| Compound | Symmetry | Case | Method | Remark | γ_surf [J m⁻²] |
|---|---|---|---|---|---|
| In₃NP₂ | Imm2, orthorhombic | (100) face, 7.9 Å thick layer | DFT-PBEsol | - | 0.7 |
| HfMo2N3 | P6322 | (10-10) surface, 8.7 Å film | DFT-PBEsol | - | 2.6 |
| WRh₂Cu | I4/mmm, tetragonal | (100) face, 9.6 Å thick layer | DFT-r2SCAN | - | 2.8 |
| Cs₂AgIrCl₆ | Fm3̄m, cubic | (110) face, 14.2 Å thick layer | mBEEF | doubtful: it includes the strain energy of another functional's geometry | 0.2 |